Calculated properties

normal As–As bond in the vicinity of the In0.5Ga0.5As(001)/Al2O3 interface (In0.5Ga0.5As with As termination), depth 1.2 Å in the In0.5Ga0.5As, upper As-terminated (001) face against Al2O3, interface 1 / HSE06 (remark: one site in one model; one charge is only metastable; this method missed its lab check) / transition level above valence band of In0.5Ga0.5As (+2/+1): -0.19 eV / transition level above valence band of In0.5Ga0.5As (+1/0): -0.18 eV